Computed values

## tetragonal cesium aluminum telluride CsAlTe2 (No. 140)
GGA-PBEsol results
remark: doubtful
mean electron effective mass: 0.38 electron masses

## Sr2TeI2 (P-3m1)
MS1 results
mean electron effective mass: 0.54 electron masses

## orthorhombic lanthanum gold oxide LaAuO3 (No. 40)
HLE16 results
mean electron effective mass: 4.59 electron masses

## rhombohedral Ge1 Hf1 O3 (No. 160)
r²SCAN results
mean electron effective mass: 0.64 electron masses

## tetragonal zirconium platinum phosphide Zr3Pt4P4 (No. 121)
HISS results
mean electron effective mass: 0.52 electron masses

## Ba2SiS4 (P21/m)
rev-vdW-DF2 results
mean electron effective mass: 0.96 electron masses

## tetragonal magnesium zinc selenide MgZn4Se5 (No. 119)
SCAN results
mean electron effective mass: 0.14 electron masses

## triclinic cadmium magnesium zinc telluride Cd2Mg3ZnTe6 (No. 1)
LDA results
mean electron effective mass: 0.11 electron masses

## monoclinic As3 Ga2 In3 P2 (No. 5)
TASK results
mean electron effective mass: 0.08 electron masses

## tetragonal zinc molybdenum oxide ZnMoO4 (No. 88)
SG4 results
mean electron effective mass: 1.01 electron masses

## orthorhombic Al1 As1 O4 (No. 65)
GGA-PBEsol results
mean electron effective mass: 0.28 electron masses

## KAg2InCl6 (R-3)
GGA-PBEsol results
mean electron effective mass: 0.56 electron masses

## hexagonal sodium iridium telluride NaIrTe2 (No. 194)
HSE06 results
remark: doubtful
mean electron effective mass: 0.25 electron masses

## orthorhombic Ge1 Mg1 O4 Zn2 (No. 25)
r2SCAN-L results
mean electron effective mass: 0.64 electron masses

## rhombohedral indium gallium aluminum antimonide InGa3Al4Sb8 (No. 160)
r²SCAN results
mean electron effective mass: 0.06 electron masses

## cubic Cs1 N2 P1 (No. 227)
TASK results
mean electron effective mass: 0.40 electron masses

## Fr2Na3ICl4 (Cm)
GGA-PBEsol results
mean electron effective mass: 0.34 electron masses

## CsRbLi4AsP (Pmm2)
GGA-PBEsol results
mean electron effective mass: 0.24 electron masses

## cubic sodium cadmium phosphide NaCdP (No. 216)
HSE06 results
mean electron effective mass: 0.07 electron masses

## tetragonal barium lead molybdenum oxide BaPbMo2O8 (No. 82)
TASK results
mean electron effective mass: 1.63 electron masses

## monoclinic hafnium titanium selenide HfTiSe4 (No. 4)
MS0 results
mean electron effective mass: 0.87 electron masses

## SrLiSb (P-6m2)
optB88-vdW results
mean electron effective mass: 0.55 electron masses

## BiSb3S4Se2 (Cm)
r2SCAN+D3(BJ) results
mean electron effective mass: 0.25 electron masses

## SrCaZnBiAs (Cmc21)
r²SCAN results
remark: doubtful
mean electron effective mass: 0.11 electron masses